Simulation summary

CuF2 [Pbca] (-0.5% uniaxial strain along [100]) was studied in r2SCAN+D3(BJ), where its longest F bond length in the first coordination shell equals 1.904 Å and its average strain perpendicular to the loading direction equals 0.219 %.
Within PBEsol, LiCu2F5 [Cmcm, #63] (uniaxial strain ∥ [001]: -1.2%) is found to have a longest F bond length in the first coordination shell of 2.113 Å and an average strain perpendicular to the loading direction of 0.280 %.
Within PBE, NaCu3F7 [C2/c, #15] (-1.5% equibiaxial strain in (010)) (remark: doubtful) is found to have a longest F bond length in the first coordination shell of 1.959 Å and a strain along the (010) plane normal of 1.477 %.
Within PBE, MgZnF4 [Cmmm] is found to have a longest F bond length in the first coordination shell of 2.069 Å.